First-principles data

SiH2Cl2 on unpassivated Ge(111) (2×2) with adatoms and rest atoms, coverage 0.60 per nm², reacted: split into SiH2Cl (on Ge) and Cl (on Ge), 1 Si-Cl bond opened
functional: r²SCAN+rVV10
remark: this method missed its lab check; other products may be lower
reactive chemisorption energy, gas-phase reference (negative = exothermic): -1.15 eV

hydrogenation of the surface acac ligand to Hacac* by CH3CH2OH*, leaving CH3CH2O*, on Cu(111), Hacac: acetylacetone (enol), acac: acetylacetonate
functional: harmonic transition-state theory on RPBE//rev-vdW-DF2
log₁₀(k_−1/s⁻¹), reverse step, per site with θ = 1 for each reacting adsorbate, T = 300 °C: 9.1